* Al2Ru3MnZr6O2(1 0 1) surface [Imm2]: DFT-r2SCAN E_surf 1.9 J/m²
* SnFe2AgC2O4F12(1 0 0) surface [C2/m]: r²SCAN+rVV10 (remark: perhaps lowered by a distortion) E_surf 0.5 J/m²
* Co3Mn2(10-11) surface [R-3m]: DFT-r2SCAN E_surf 2.4 J/m²
* Rb2SnO3 (rubidium stannate) [Cmcm], (3 1 1) surface: DFT-r2SCAN E_surf 0.5 J/m²
* Cs8CrO5N9F(1 -1 1) surface [P1], spin-unpolarized: r²SCAN+rVV10 (remark: perhaps lowered by a distortion) E_surf 0.3 J/m²
* WHfO4(0 1 1) surface [P21/c]: DFT-r2SCAN E_surf 1.5 J/m²
* AlScZnMgS5(01-11) surface [P3m1]: r²SCAN+rVV10 E_surf 0.6 J/m²
* Ni2TcB2(2 0 -1) surface [C2/m], spin-unpolarized: DFT-r2SCAN E_surf 2.5 J/m²
* WC-type vanadium nitride(20-21) surface [P-6m2]: DFT-r2SCAN E_surf 3.2 J/m²
* Cr6Ti3Zr3Ge5Si(10-12) surface [P-62m]: DFT-r2SCAN E_surf 2.0 J/m²
* FeMn3Sc2(0001) surface [P63/mmc]: DFT-PBEsol E_surf 2.4 J/m²
* Si17As12(3 1 1) surface [F-43m]: DFT-r2SCAN (remark: may be polar) E_surf 0.6 J/m²
* Pt5V4Sc(2 1 1) surface [P4/m]: DFT-PBEsol E_surf 2.3 J/m²
* Fe9Y2Ce(0001) surface [R-3m]: DFT-r2SCAN E_surf 1.6 J/m²
* Pb2Sb2Te3(01-15) surface [R-3m]: r²SCAN+rVV10 E_surf 0.3 J/m²
* Co6MnSc4Si(10-12) surface [P-3m1]: r²SCAN+rVV10 E_surf 2.2 J/m²
* WSi(1 1 0) surface [P4/nmm]: DFT-r2SCAN E_surf 2.5 J/m²
* Ru4O9(3 1 0) surface [C2/c]: DFT-r2SCAN E_surf 1.3 J/m²
* NaAlH4 [I41/a], (112) surface: DFT-r2SCAN E_surf 0.2 J/m²
* Zr3Co2Pd2Sn3 [I-4m2], (001) surface: DFT-r2SCAN E_surf 1.5 J/m²
* MoB2O6 [P1], (100) surface: DFT-r2SCAN (remark: may be polar) E_surf 0.4 J/m²
* Co2Pd14S7 [P-43m], (110) surface: DFT-r2SCAN E_surf 1.2 J/m²
* Ir3B(10-14) surface [R-3c]: DFT-r2SCAN E_surf 2.1 J/m²
* Rh3La5Se2(10-13) surface [P-3m1]: DFT-r2SCAN E_surf 0.8 J/m²
* SrMgZr2N4 [R-3m], (01-15) surface: DFT-r2SCAN E_surf 1.1 J/m²
* Al5Fe3(0 0 1) surface [P4/mmm]: DFT-r2SCAN E_surf 1.4 J/m²
* SbAs3Te6(2 0 -5) surface [P21/m]: r²SCAN+rVV10 E_surf 0.2 J/m²
* MnNb2(1 0 5) surface [I4/mmm], spin-unpolarized: DFT-r2SCAN E_surf 2.7 J/m²
* VMgSiO4(1 0 0) surface [P4122]: DFT-r2SCAN (remark: may be polar) E_surf 1.9 J/m²
* Fe6MoTi2(1 0 3) surface [I41/amd]: DFT-r2SCAN E_surf 2.7 J/m²
* AlFe3C(0001) surface [R-3m]: DFT-r2SCAN E_surf 2.4 J/m²
* ZnHgAg2Br4(1 0 3) surface [I-42m]: DFT-r2SCAN (remark: perhaps lowered by a distortion) E_surf 0.1 J/m²